Q: What does DFT-r2SCAN give for SrMgPt in #129?
A: The C11 is 86.8 GPa, the C12 is 33.0 GPa, the C13 is 41.6 GPa, the C33 is 67.4 GPa, the C44 is 32.9 GPa and the C66 is 28.5 GPa.

Q: What does r2SCAN+rVV10 give for C₇H₈N₂OS in #14?
A: The m_h* (∥ a) is 10 m_e and the hole effective mass along the b axis is 23 m_e.